Computed values

## Y5Rh4Cu [P4/mmm]
r²SCAN results
unscreened plasma energy of the conduction electrons: 4.31 eV
smallest principal value of unscreened ħω_p: 3.95 eV
lowest plasmon excitation energy: 11.48 eV
plasmonic quality factor −ε1/ε2 at 633 nm: 0.66
solar absorptance αs (opaque): 39 %
daylight transmission at 10 nm thickness: 48 %

## Sc5PtAu2 [Pbam]
r²SCAN results
Sc–Pt nearest-neighbor distance: 2.58 angstrom
Sc–Au nearest-neighbor distance: 2.70 angstrom

## Cs2NaSbBr6 [Fm-3m]
r²SCAN+rVV10 results
calculated Eg (direct): 2.98 eV
calculated E_gap with SO coupling: 2.67 eV

## VFe4 [I4/m]
r²SCAN results
modulus of rigidity: 88.9 GPa
Young's modulus (Y): 226 GPa
Poisson's ratio: 0.27
density: 7.62 g/cm^3
K: 166 GPa
universal anisotropic index: 0.17